First-principles data

We ran rev-vdW-DF2 on an ordered monolayer of the phosphonic acid C11H25O3P (R-PO(OH)2 → RPO3H* + H*, R = undecyl, H* on a surface anion) on clean rutile TiO₂(110) (5.23 molecules per square nanometre, with 2 in the computational cell) (remark: this kind of calculation missed its lab check; sensitive to the slab's thickness; such tilts were far too large; not every molecule is bonded to the surface; protons moved, so the layer isn't quite the equation's product) and found that its average chain tilt angle with respect to the surface normal is 23.5 degrees.